First-principles data

Mg3BN3 (space group P4/mmm); r2SCAN (remark: doubtful); lattice thermal conductivity along the c axis at 300 K 11.84 W/(m K)
cubic ScAgCuIn (space group F-43m, No. 216); PBEsol; density of states within about 0.2 eV of the Fermi level 0.381 states/eV per atom; mean Fermi velocity 5.987 10⁵ m/s